Computed values

Q: What does rVV10 give for Nb2 S2 Se1 Te1 (space group Pm) (on the lattice of Ti2S2SeTe)?
A: The mean density of states in a window of roughly ±0.2 eV centred on E_F is 0.759 states/eV per atom.

Q: What does mTASK give for Fe6 Ga2 N1 (space group Fm-3m)?
A: The mean density of states in a window of roughly ±0.2 eV centred on E_F is 0.772 states/eV per atom, the spin polarization near E_F is -42.57 % and the largest atomic spin magnetic moment is 2.802 Bohr magnetons.

Q: What does r2SCAN give for Ca3N2 (space group R-3c)?
A: The arithmetic mean of the Voigt and Reuss shear moduli is 41.17 GPa, the isotropic Young's modulus in the Voigt–Reuss–Hill (VRH) scheme is 104.8 GPa, the elastic stiffness coefficient c11 is 140.6 GPa, the elastic stiffness coefficient c12 is 60.62 GPa and the elastic stiffness coefficient c13 is 43.01 GPa.

Task: estimate the PBEsol result for Lu2RhCuGe4 (space group Amm2) (-3% uniaxial strain along [010]).
Answer: mean density of states in a window of roughly ±0.2 eV centred on E_F 0.301 states/eV per atom, E(ε) − E(0) 3.764 meV per atom and uniaxial tensile stress (negative in compression) -2.364 GPa

Q: What does PBEsol give for Ge3 Y1 (space group Cmcm)?
A: The Debye temperature derived from elastic moduli is 367.9 K.

Q: What does PBEsol give for Mn4BC (space group P4/mbm)?
A: The mean density of states in a window of roughly ±0.4 eV centred on E_F is 1.073 states/eV per atom.

Q: What does PBEsol give for Ag1 Au1 Cu6 Zn4 (space group I4/mmm)?
A: The minimum optical phonon frequency ω_min at the Γ point (imaginary modes negative) is 33.84 cm^-1.

Task: estimate the r2SCAN result for AgZnNbO4 (space group C2) (C2 order).
Answer: cell volume per atom 12 Å³/atom